Simulation summary

| Crystal | Space group | Method | Occupied Ru d-band center [eV] |
|---|---|---|---|
| hcp Ru | P6₃/mmc, No. 194 | DFT-r2SCAN | -3.28 |